Calculated properties

Compound, Space group, System, Functional, Remark, Result
amorphous Si36O75H6 cell representing SiO2 with one OH per six silicon atoms, -, "one HCl molecule, bottleneck geometry for a single cell: centre to nearest atom of the empty glass 0.51 Å, shortest guest–glass separation H···O 1.60 Å", r2SCAN+rVV10, "the glass is a bond-switching model; the top is approximate, as no saddle converged", length of the diffusive jump over the energy barrier 5.7 angstrom; maximum host-atom displacement between the endpoints of the migration step 1.6 angstrom; activation energy for that single hop out of the shallower well (coarser computational settings) 0.60 eV; energy barrier for that single jump from its lower-energy side at coarser settings 0.92 eV
"hydroxylated monoclinic ZrO2(-111), with 4.5 bridging OH per nm²", -, "O atom (bonded to H and C, and to Zr of the surface; donating an H bond to O) of intact adsorbed iPrOH, coverage 0.75 per nm²", r2SCAN+rVV10, a bond of the surface opens, O–H bond length 1.05 angstrom; O–C bond length 1.44 angstrom; O(adsorbate)-Zr(surface) bond distance 2.24 angstrom; H···O hydrogen-bond length (as donor) 1.46 angstrom; height z (z = 0 at the top heavy atom of the adsorbate-free surface) 0.5 angstrom
gaseous SiHF3, -, name: trifluorosilane, r2SCAN-D4//ωB97X-D3(BJ), -, adiabatic ionisation potential (AIP) 12.60 eV
Mo monomer on Ta(110) with a quarter of the first-layer atoms replaced by Pb, -, -, RPBE, "not checked against measurements; the adatom is metastable, as it's lower once it enters or rearranges the surface; the added element's arrangement is assumed", lowest hopping diffusion barrier 1.241 eV; Ea for exchange with a surface atom 0.572 eV
the gas-phase dissociative ionization e⁻ + Zn(OH)(iPr-amd) → Zn(OH)⁺ + iPr-amd + 2 e⁻, -, "iPr-amd: N,N'-diisopropylacetamidinato", r2SCAN-D4//ωB97X-D3(BJ), not checked against measurements, thermodynamic energy threshold E_thr at 0 K 12.39 eV
SiO2 on relaxed Si0.5Ge0.5(001), -, mean line of the regular Si atoms inside the Si0.5Ge0.5 in a stack, PBEsol ΔSCF on HSE06 geometries, one small model of the interface; the alloy is an ordered stand-in, Si 2p BE referenced to the Si0.5Ge0.5 VBM (calibrated to a single experimental peak) 100.01 eV
orthorhombic IrIn2, No. 70, "r2SCAN-relaxed structure, a < b < c", r2SCAN + Boltzmann transport with a constant mean free path, "this method missed its lab check; the bands' parts of the mean Hall coefficient nearly cancel, so unequal scattering could change even its sign", apparent carrier concentration from the magnitude of the mean Hall coefficient at 295 K 5.72 ×10²² cm⁻³; Hall mobility at 295 K normalized to a 1 nm mean free path 0.770 cm²/Vs
"wurtzite Al0.67Sc0.33N doped with Hf (6.25% of cation sites), charge-compensated by cation vacancies (2.08% of cation sites)", -, "no applied stress, one quasirandom Al28Sc16Hf3N48 supercell, lowest-energy route found for polarity inversion of 48 f.u., path unconstrained", r2SCAN+rVV10, not checked against measurements, switching barrier Eb 46.0 meV per formula unit
"a-SiC:H (42 at.% H, Si40C44H60)", -, "reaction Si-CH3 + H2 → Si-H + CH4 of one molecule with one Si-CH3 bond, at one 1.89 Å bond picked for a low transition state, with the attacked Si bonded to 3 C and 1 Si, and the leaving C to 3 H and 1 Si at angles of 107°, 107° and 119° to the bond", PBE0-D3(BJ) on r2SCAN+rVV10 geometries, not checked against measurements; the glass is a bond-switching model, energy of the pre-reaction complex relative to the gas-phase molecule and the bare glass 0.24 eV
"clean NiSi(010) (Pnma setting, b the shortest axis)", -, "F atom (bonded to Mo, and to Si of the surface; one of 2 alike) of intact adsorbed MoF6, surface concentration Γ = 0.89 nm⁻²", RPBE ΔSCF on r2SCAN+rVV10 geometries, "its lab check passed, but had no case like this; the thin slab distorts; the surface is metastable, as it has a lower form; partly dissociated, with a bond stretched by over 18%; at best metastable, as a reacted form is lower", "EB(F 1s) (EF = 0, calibrated to one experimental line) 685.87 eV"
gaseous SbH2Ph, -, name: dihydrido(phenyl)antimony, ωB97M-V//ωB97X-D3(BJ), -, cation relaxation energy (E_relaxed − E_neutral geometry) -0.76 eV
amorphous oxide with a metal composition of In:Ga:Zn = 1:1:2, -, "O atom (bonded to 3 Ga at 1.89 to 1.91 Å), quenched structure 2, no defects", r2SCAN with semicore states, such values missed their lab check; a learned potential made the glass, NQCC C_Q for ¹⁷O 5.56 MHz
Si dangling bond (backed by two Si and one Ge) with added OH near the interface of HfO2/SiO2 on Si0.75Ge0.25(001) strained to Si, -, "0.5 Å into Si0.75Ge0.25 from interface 1 (top (001) face of Si0.75Ge0.25, in contact with SiO2)", r²SCAN, "one site in one model; the site was built around H, so may be tight; a lower structure may be missing; not checked against measurements", "OH-radical binding energy (bound if >0), q = 0 before and after binding 4.74 eV; binding energy (positive if bound) relative to a free OH radical (Fermi level at the VBM of Si0.75Ge0.25) 4.74 eV; binding energy (positive if bound) relative to a free OH radical (Fermi level at mid-gap of Si0.75Ge0.25) 4.74 eV; binding energy (positive if bound) relative to a free OH radical (Fermi level at the CBM of Si0.75Ge0.25) 4.51 eV"
fluorinated silica glass (SiOF) at 7 at.% F (simulated as Si36F8O68), -, "reaction Si-F + HCl → Si-Cl + HF of one molecule with one Si-F bond, at one 1.57 Å bond picked as typical, with the attacked Si bonded to 1 F and 3 O, and the leaving F to 1 Si, before the molecule comes", r2SCAN+rVV10, the glass is a bond-switching model, Bader atomic charge Q of the attacked silicon centre 3.28 e; Bader charge of the leaving fluorine -0.84 e
one added water molecule (whole or as two hydroxyls) in amorphous Ga-Zn oxide (Ga:Zn = 2:1), -, "at a site beside a void where it rests at charge 0 as two hydroxyls, with O bonded to Ga at 1.87 Å, Zn at 2.06 Å, and O bonded to Ga at 1.88 Å, Zn at 2.05 Å", HISS, "a learned potential made the glass; not checked against measurements, and a related check on crystals missed; one site in one model", energy difference ΔE (two hydroxyls minus intact molecule) -0.13 eV
"H2O adsorbed on Si(111), with one Cl on each top Si atom", -, "coverage 0.87 per nm², intact", RPA@PBEsol//r2SCAN+rVV10, not checked against measurements, adsorption energy E_ads (negative = exothermic) -0.08 eV